Computed values

According to PBE+D3(BJ), TaWSe2Te2 in No. 187 (+0.75% (0001) biaxial strain) has an a-axis lattice constant of 3.420 Å, a cell length c of 13.41 Å, a density ρ of 9.512 g cm⁻³, a mean nearest-neighbour distance of 2.671 Å, a shortest Te–X distance (X in the first shell) of 2.778 Å and a maximum distance from Te to its first-shell neighbors of 2.778 Å.
According to DFT (PBEsol), CuAc4HgGe2 in No. 166 has an E_form of -0.45 eV per atom.
According to LAK, FePt3 in No. 123 (+2.25% (001) biaxial strain, out-of-plane dimension fixed) has a density of electronic states g(E) within roughly 0.4 eV on either side of the Fermi level of 0.678 states/eV per atom and a largest on-site spin moment of 3.658 Bohr magnetons. Experimentally, unstrained FePt3 (Cu3Au type, Pm-3m) has an ordered moment of 3.3 μB (for Fe, 0 K, saturation moment).
At the PET-MAD-S 1.6 (machine-learned potential) level, In2Ga3P5 in No. 160 shows a mean atomic volume of 22.4 A^3/atom.